Calculated properties

According to CHGNet 0.3.0+D3(BJ) (machine-learned potential), cubic AgLiTe(110) (F-43m) (6.9 Å thin film) has a surface energy of 0.45 J/m².
According to PBEsol, tetragonal Ni4Mo(001) (I4/m) (7.0 Å thin film) has a surface energy of 2.95 J/m².
At the RPBE level, CuPt-ordered InAs0.5Sb0.5(11-20) (8.9 Å thin film) shows a surface energy of 0.30 J/m².
According to PET-OMat-S (machine-learned potential), the (001) surface of CoCu2 (I4/mmm) (22.0 Å film) has a surface energy of 1.59 J/m².
At the r²SCAN level, the (010) surface of WP2 (Cmc21) (5.6 Å film) shows a surface energy of 1.48 J/m².
At the MACE-MPA-0+D3(BJ) (machine-learned potential) level, rhombohedral ordered Cd0.4Zn0.6S0.6Se0.4(11-20) (R3m) (8.0 Å thin film) shows a surface energy of 0.51 J/m².
According to LDA, trigonal Cd2HgS2Se(11-20) (P3m1) (8.5 Å thin film) (remark: doubtful: it includes the strain energy of another functional's geometry) has a surface energy of 0.40 J/m².
According to r²SCAN, trigonal ordered In0.5Al0.5Sb(11-20) (P3m1) (8.9 Å thin film) has a surface energy of 0.45 J/m².
According to r²SCAN, the (001) surface of B20 PtAl (P213) (7.4 Å film) (remark: doubtful: it includes the strain energy of another functional's geometry) has a surface energy of 1.54 J/m².
At the PBE level, wurtzite cadmium(II) sulfide(10-10) (14.5 Å thin film) shows a surface energy of 0.32 J/m².
According to PET-MAD-S 1.6 (machine-learned potential), monoclinic AlBAs2(110) (C2/m) (7.0 Å thin film) has a surface energy of 1.01 J/m².
At the PBE level, the (100) surface of MoGeSi (Pnma) (9.3 Å film) (remark: doubtful: it includes the strain energy of another functional's geometry) shows a surface energy of 1.99 J/m².
According to PBE, orthorhombic ordered W0.5Mo0.5Ge0.5Si1.5(010) (Amm2) (6.9 Å thin film) has a surface energy of 2.04 J/m².
According to PET-OMAD-S (machine-learned potential), the (010) surface of NbW (Cmme) (4.5 Å film) has a surface energy of 2.76 J/m².
According to PET-OMat-S (machine-learned potential), tetragonal molybdenum disilicide(110) (4.6 Å thin film) has a surface energy of 1.98 J/m².
According to PBE, the (100) surface of SrPd2As2 (I4/mmm) (4.4 Å film) has a surface energy of 0.65 J/m².